[PBEsol ΔSCF on r2SCAN+rVV10 geometries] hydroxyl-covered monoclinic HfO2(-111) with OH densities of 2.3 nm⁻² (terminal) and 2.3 nm⁻² (bridging), surface Hf atom (bonded to 6 O, and to F of the adsorbate; 1.6 Å below the adsorbate-free surface's top heavy atom) beside intact adsorbed SiF2, θ = 0.76 nm⁻² (remark: its lab check passed, but had no case like this; less sure for a transition metal in a compound): Hf 4f7/2 binding energy shift relative to the substrate peak = 0.38 eV